Computed values

compound & space group & system & method & remark & formation enthalpy [eV atom⁻¹] & measured \\
\hline
MoTaSe$_4$ & P2/m & - & rSCAN & doubtful: it includes the strain energy of another functional's geometry & -0.70 & - \\
Ga7As6Sb & I-4m2 & - & PET-OMat-S (machine-learned potential) & - & -0.29 & - \\
Ga$_3$Mn$_6$MgAs$_3$ & P-6m2 & - & DFT-PBEsol & doubtful: it includes the strain energy of another functional's geometry & -0.20 & - \\
Ca2Cd3As3 & P4mm & - & DFT-r2SCAN & - & -0.48 & - \\
TiTaS$_2$Se$_2$ & P3m1 & - & DFT (LDA) & doubtful: it includes the strain energy of another functional's geometry & -1.14 & - \\
TiWCP & P-6m2 & - & PET-MAD-S 1.6 (machine-learned potential) & - & -0.70 & - \\
Ti$_3$HfO$_8$ & I-42m & - & SevenNet-l3i5 (machine-learned potential) & - & -3.07 & - \\
NaRbO$_8$Cl$_2$ & R3m & - & PBE+D3(BJ) & - & -0.60 & - \\
Ti$_2$ZrBa$_3$O$_9$ & Pmm2 & - & DFT (LDA) & doubtful: it includes the strain energy of another functional's geometry & -3.53 & - \\
TaMnCoAl & F-43m & - & WC & - & -0.40 & - \\
VMnSr$_3$O$_6$ & R-3c & - & PBE+U & - & -2.83 & - \\
wurtzite AlP & P6$_3$mc & - & DFT-PBE & - & -0.63 & AlP (F-43m): formation enthalpy -39.8 kcal/mol (298 K) \\
SbVTe$_4$ & - & 2D sheet & PET-OMat-S (machine-learned potential) & - & -0.16 & - \\
VNbSe$_5$ & Pmn2$_1$ & - & DFT-PBEsol & doubtful: it includes the strain energy of another functional's geometry & -0.42 & - \\
Nb2Re2S3Se5 & P3m1 & - & optB86b-vdW & doubtful: it includes the strain energy of another functional's geometry & -0.58 & - \\
AlInSc$_2$N$_4$ & C2/m & - & DFT (LDA) & - & -1.52 & - \\